Simulation summary

At the r²SCAN level, Fe on Si's site at the 30° Shockley partial in Si (Fd-3m) (Burgers vector 1/6⟨112⟩, line along ⟨110⟩, glide plane (111), core structure: glide set, with its core atoms paired along the line, one defect per 15.4 Å of line) (remark: this method missed its lab check) shows a binding energy to the dislocation (positive if they attract, charge -1) of 0.83 eV and a binding energy to the dislocation (positive if they attract, charge 0) of 0.86 eV.